Calculated properties

When Sr3Sc2IrO9 (P-3m1) is calculated with r2SCAN, the paramagnetic Curie temperature θp is -323 K.

We ran r2SCAN on AuCdSb (gold cadmium antimonide) (F-43m) and found that its mean Bader effective charge QB of Au is -0.74 e, its mean Bader effective charge QB of Cd is 0.58 e and its mean Bader effective charge QB of Sb is 0.16 e.

When intermetallic Y2ZrCu (P4/mmm) is calculated with r2SCAN, the mean Bader effective charge QB of Y is 1.21 e, the mean Bader effective charge QB of Zr is -0.93 e and the mean Bader effective charge QB of Cu is -1.50 e.

We ran r2SCAN on Sr2YPt4Ge3 (strontium yttrium platinum germanide) (P-4m2) and found that its density of states at the Fermi level is 0.40 per eV per atom.

We ran r2SCAN on Ti2Fe (I4/mmm) and found that its total magnetic moment per atom is 0.00 Bohr magnetons per atom.

We ran r2SCAN on MgZn2As2 (magnesium zinc arsenide) (P-3m1) and found that its hole effective mass mh* in the (001) plane is 0.65 m0 and its effective mass of holes in the c direction is 1.1 m0.

When La10Ga5Br4 (lanthanum gallium bromide) (I4/mcm) is calculated with r2SCAN+rVV10, the L* is 77, the a* (CIELAB colour) is -1, the CIELAB b* is 2 and the CIELAB chroma C* is 2.

We ran r2SCAN on intermetallic Mo2Pd3 (I4/mmm) and found that its dNN(Mo–Mo) is 2.73 Å and its dNN(Pd–Pd) is 2.73 Å.

When Cl5GeK2Li (Cmc2_1) is calculated with r2SCAN+rVV10, the calculated minimum direct energy gap is 3.17 eV.

When RbBaCuCl4 (rubidium barium copper chloride) (P2_1/m) is calculated with r2SCAN+rVV10, the absolute value of eQV_zz/h at the barium nucleus is 39.6 MHz, the highest-frequency Ba NQR line is 22.8 MHz, the EFG tensor eigenvalue Vzz for Cu is -1.39 ×10²¹ V/m², the copper electric field gradient (EFG) asymmetry parameter is 0.51, the absolute value of eQV_zz/h at the copper nucleus is 7.39 MHz and the highest-frequency Cu NQR line is 3.85 MHz.

We ran r2SCAN+rVV10 on Co2VTe3 (P21/m) and found that its mean Bader effective charge QB of Co is -0.09 e, its mean Bader effective charge QB of V is 1.11 e and its mean Bader effective charge QB of Te is -0.31 e.

When Ca3Zr3WN8 (calcium zirconium tungsten nitride) (R-3m) is calculated with r2SCAN with spin–orbit coupling, the Eg (r2SCAN+SOC) is 0.72 eV.

When B8 beryllium selenide is calculated with r2SCAN, the distance to the convex hull is 565 meV atom⁻¹, the E_coh is 3.54 eV atom⁻¹ and the mass per unit volume is 4.92 g/cm^3. Measurements on BeSe (F-43m) find a cohesive energy of 725 kJ/mol (heats of formation). Measurements on BeSe (sphalerite, F-43m) find a density of 4.315 g/cm³.

We ran r2SCAN+rVV10 on Bi2I2SeTe (Pm) and found that its in-plane conduction-band effective mass is 0.21 m0, its m*_DOS (electrons) is 0.33 m0, its effective DOS Nc (T = 300 K) is 4.9e+18 cm⁻³, its splitting between the lowest and second-lowest conduction bands is 0.53 eV, its mh is 1.4 m0 and its in-plane hole effective mass is 1.2 m0.

We ran r2SCAN+rVV10 on Cs2PuCl6 (P-3m1) and found that its mass per unit volume is 4.24 g/cm^3.

When Sr4SnTe5 (strontium tin telluride) (I4) is calculated with r2SCAN+rVV10 shifted to the HSE06 gap, the refractive index in the long-wavelength limit is 2.68, the optical dielectric constant is 7.20, the RI at 589 nm is 3.39, the zero-frequency electronic birefringence Δn(0) is 0.130, the birefringence value (Δn) at λ = 589 nm is 1.178 and the direct-transition absorption onset at α = 1 × 10⁴ cm⁻¹ is 2.22 eV.